Calculated properties

Crystal & Case & Functional & Remark & Result \\
\hline
trifluoroacetylacetone (enol) adsorbed on bare TiN(100) & coverage 0.86 per nm², intact & rev-vdW-DF2 & at best metastable, as a reacted form is lower in r2SCAN+rVV10 & shortest bond from adsorbate O to surface Ti 2.01 Å \\
MeOH adsorbed on fluorinated rutile TiO2(110), with 5.2 terminal F and 5.2 bridging F per nm² & coverage 0.87 per nm², intact & r2SCAN+rVV10 & the surface is metastable, as it has a lower form & shortest bond from adsorbate O to surface Ti 2.18 Å; shortest hydrogen bond (O-H···F, from the adsorbate's H to the acceptor) 1.71 Å; largest change in O-H bond length on adsorption 0.021 Å; largest change in C-O bond length on adsorption 0.019 Å; largest change in C-H bond length on adsorption -0.007 Å \\